First-principles data

Task: estimate the r²SCAN+rVV10 result for C10H6Cl6HgN2 (space group P-4b2).
Answer: conduction-band effective mass parallel to the ab plane 2.1 m₀ and electron mass parallel to the c-axis 2.5 m₀

Q: What does r²SCAN+U+rVV10 give for VMoO5 (space group P4/n)?
A: The conduction-band effective mass parallel to the ab plane is 1.7 m₀ and the electron mass parallel to the c-axis is 2.0 m₀.

Task: estimate the r²SCAN result for ordered K0.25Na0.5Li0.25H (space group Cmcm).
Answer: electron effective mass along [010] 0.42 m₀, electron mass parallel to the c-axis 0.79 m₀ and a-axis electron effective mass 0.86 m₀

Task: estimate the r²SCAN result for GaInSrF6 (space group P312).
Answer: conduction-band effective mass parallel to the ab plane 0.78 m₀ and electron mass parallel to the c-axis 0.58 m₀

Q: What does r²SCAN give for SbO5P (space group Fddd)?
A: The electron effective mass along [010] is 0.47 m₀, the a-axis electron effective mass is 0.49 m₀ and the electron mass parallel to the c-axis is 0.50 m₀.

Task: estimate the r²SCAN+rVV10 result for Cd2At3Br (space group Pmm2).
Answer: electron effective mass along [010] 0.17 m₀, a-axis electron effective mass 0.20 m₀ and electron mass parallel to the c-axis 0.22 m₀

Q: What does r²SCAN give for CrZn2MgN4 (space group Pmn2_1)?
A: The electron mass parallel to the c-axis is 1.3 m₀, the a-axis electron effective mass is 1.5 m₀ and the electron effective mass along [010] is 12 m₀.

Q: What does r²SCAN+rVV10 give for GaBeRbBr4 (space group P2_1/m)?
A: The electron effective mass along [010] is 0.57 m₀, the effective electron mass at 9° to the a direction is 0.58 m₀ and the electron m* at 9° relative to the a–b plane normal is 1.3 m₀.

Q: What does r²SCAN+rVV10 give for ScCaNaCl6 (space group P-31c)?
A: The conduction-band effective mass parallel to the ab plane is 7.5 m₀.

Task: estimate the r²SCAN+rVV10 result for Tm2PmLi3Te6 (space group C2/m).
Answer: a-axis electron effective mass 0.36 m₀, electron effective mass along [010] 0.37 m₀ and conduction-band effective mass normal to the (001) plane 0.49 m₀

Task: estimate the r²SCAN result for Zr3Ag2OF12 (space group R-3m).
Answer: conduction-band effective mass parallel to the ab plane 1.0 m₀ and electron mass parallel to the c-axis 0.80 m₀

Task: estimate the r²SCAN+rVV10 result for C5H5ClN2 (space group P2_1/c).
Answer: electron effective mass along [010] 2.7 m₀, electron effective mass at 9° from [101] 12 m₀ and electron effective mass at 25° from [10−1] 20 m₀

Q: What does r²SCAN give for CsYBe2F8 (space group R32)?
A: The conduction-band effective mass parallel to the ab plane is 0.74 m₀ and the electron mass parallel to the c-axis is 0.71 m₀.

Task: estimate the r²SCAN+U+rVV10 result for VCs2I4Br2 (space group P-1).
Answer: conduction-band effective mass at 8° to the b direction 2.4 m₀, me* (14° from a*) 3.0 m₀ and electron m* at 9° relative to the a–b plane normal 11 m₀

Q: What does r²SCAN+rVV10 give for Tl3IBrF (space group P21/m)?
A: The electron effective mass along [010] is 0.36 m₀, the effective electron mass at 20° to the c direction is 0.66 m₀ and the me* (20° from a*) is 1.1 m₀.

Task: estimate the r²SCAN+rVV10 result for Cu2Pt(NH3)2(CN)6 (space group P-3m1).
Answer: conduction-band effective mass parallel to the ab plane 6.8 m₀ and electron mass parallel to the c-axis 6.9 m₀

Q: What does r²SCAN+rVV10 give for Sn4GaSb5 (space group R3m)?
A: The conduction-band effective mass parallel to the ab plane is 0.37 m₀ and the electron mass parallel to the c-axis is 1.7 m₀.

Task: estimate the r²SCAN+rVV10 result for FrLiCdS2 (space group I-4m2).
Answer: conduction-band effective mass parallel to the ab plane 0.23 m₀ and electron mass parallel to the c-axis 0.27 m₀

Q: What does r²SCAN give for AgVO3 (space group P21/m)?
A: The electron effective mass along [010] is 1.1 m₀, the a-axis electron effective mass is 1.3 m₀ and the conduction-band effective mass normal to the (001) plane is 3.9 m₀.

Q: What does r²SCAN give for Cu2Ag2O3 (space group I4_1/amd)?
A: The conduction-band effective mass parallel to the ab plane is 2.0 m₀ and the electron mass parallel to the c-axis is 3.1 m₀.

Q: What does r²SCAN+rVV10 give for PaNd2K2Se6 (space group C2/m)?
A: The me* (13° from a*) is 1.2 m₀, the electron effective mass along [010] is 1.4 m₀ and the effective electron mass at 13° to the c direction is 1.6 m₀.

Q: What does r²SCAN give for NaTiO(PO4) (space group P21/c)?
A: The electron effective mass along [010] is 3.4 m₀, the electron effective mass at 7° from [10−1] is 4.2 m₀ and the electron effective mass at 12° from [101] is 8.0 m₀.

Q: What does r²SCAN give for TaSnScO6 (space group P4_2nm)?
A: The conduction-band effective mass parallel to the ab plane is 1.8 m₀ and the electron mass parallel to the c-axis is 0.55 m₀.

Task: estimate the r²SCAN+rVV10 result for AgLaSrS3 (space group Pnma).
Answer: electron effective mass along [010] 0.58 m₀, electron mass parallel to the c-axis 1.4 m₀ and a-axis electron effective mass 1.5 m₀